DFT results

## ordered CdSe0.5S0.5 (P-4m2)
DFT (PBE) results
remark: without LO-TO splitting
highest optical phonon frequency at Γ: 237 cm-1

## In4PbTe3 (I4/mcm)
PET-OMAD-S (machine-learned potential) results
remark: without LO-TO splitting
highest optical phonon frequency at Γ: 104 cm-1